Simulation summary

formula, space group, system, experimental value, method, result
RbScSe2, P-3m1, -, -, DFT (r2SCAN), volume 27.9 Å³ per atom
Ga2O3, Pbcn, "+2% biaxial strain in the (100) plane, other dimensions held", "unstrained Ga2O3 (C2/m): refractive index = 1.88 (single crystal, at 980 nm, higher of two values); unstrained Ga2O3 (β, C2/m): electronic permittivity = 3.57", r2SCAN+D3(BJ)-ATM, mean electronic relative permittivity 4.345; long-wavelength refractive index (mean over directions) 2.084
GaScLi2Te4, I-4, -, -, DFT (r2SCAN), volume 32.1 Å³ per atom
NiAs-type ScTe, -, "+2% biaxial strain in the (11-20) plane, other dimensions held", -, DFT-PBEsol, "density of states within about 0.2 eV of the Fermi level 0.857 states/eV per atom; mean Fermi velocity 2.981 10⁵ m/s; energy relative to the unstrained cell 10.27 meV/atom; mean in-plane stress, positive in tension 3.141 GPa"